First-principles data

PBEsol predicts that the (101) surface plane of tetragonal Pt2Si (9.8 Å film) has a γ_surf of 1.53 J m-2.